Simulation summary

| compound | system | method | remark | result |
|---|---|---|---|---|
| cubic GaAs | point defect Na<sub>i</sub>, net charge +1 e | r²SCAN | - | Na-Ga bond length (4 nearest Ga atoms) 2.64 Å; Na–Ga stretching force constant for the 4 nearest Ga neighbors 3.0 eV/Å²; Na-As bond length (6 nearest As atoms) 2.86 Å; Na–As stretching force constant for the 6 nearest As neighbors 1.6 eV/Å² |
| free-standing (110) film of 10 cation layers cut from zinc blende (F-43m) AlN | 2×2 slab with H<sub>2</sub>O adsorbed on both sides, 5 per 54 Å² on each, indexed to a 4.4 × 4.4 × 4.4 Å cell | r2SCAN on r2SCAN+rVV10 geometries | not checked against measurements; sensitive to the arrangement of H | vacuum-level difference ΔE<sub>vac</sub> between the two sides (absolute value) 0.00 eV |
| (30-32) symmetric tilt boundary about the [1-210] axis in hexagonal close-packed Zr | - | r²SCAN | not checked against measurements; r2SCAN puts another bulk phase lower; a lower structure may exist; may depend on the cell's size | Griffith work of fracture to the crystal's plain, relaxed surfaces 2.94 J m⁻² |
| SiClF<sub>2</sub> on the Ni/Si-terminated (111) surface of NiSi | - | rev-vdW-DF2 | - | shortest Si(adsorbate)–Si(surface) bond length 2.34 Å; F–Si bond length in the adsorbate 1.60 Å; Si–Cl bond length in the adsorbate 2.06 Å |
| pair of neutral Sr and Cd atoms in vacuum | lowest state identified, atoms colliding head-on, vs. initial relative kinetic energy | scalar-relativistic MP2 | not checked against measurements | r<sub>min</sub> at 1 eV 2.699 Å; r<sub>min</sub> at 3 eV 2.323 Å; r<sub>min</sub> at 10 eV 1.867 Å; r<sub>min</sub> at 100 eV 1.181 Å; r<sub>min</sub> at 300 eV 0.926 Å; r<sub>min</sub> at 1000 eV 0.684 Å |
| V_O+2H complex in a-InGaZnO (In:Ga:Zn = 1:2:1) | site mean | HISS | a learned potential made the glass; not checked against measurements | (+2/0) defect level below the bottom of the conduction band -0.17 eV; E<sub>C</sub> − ε(+2/0) after any downhill hop in each charge state -0.07 eV |
| reaction Mo((CH3)3CN)2Cl2(g) + 1/5 H2O(g) → Mo(s) + 2 CH3C(CH3)NH(g) + 3/5 CH3CCH(g) + 1/5 CO(g) + 2 HCl(g) | - | optB88-vdW//rev-vdW-DF2 | this method missed its lab check, putting depositions too far uphill | ΔE<sub>elec</sub> of reaction 4.58 eV; Gibbs free energy of reaction at 200 °C and 1 bar partial pressure of each gas 1.48 eV; Gibbs free energy of reaction at 300 °C and 1 bar partial pressure of each gas 0.91 eV; Gibbs free energy of reaction at 400 °C and 1 bar partial pressure of each gas 0.35 eV |
| single Mg atom on freestanding 1T-TiS<sub>2</sub> monolayer with two S vacancies at nearest sites on opposite faces | - | RPBE on r2SCAN+rVV10 geometries | not checked against measurements; the empty opening is metastable; assumes that the spin changes freely | through-plane migration barrier across the sheet from the landing site 1.27 eV |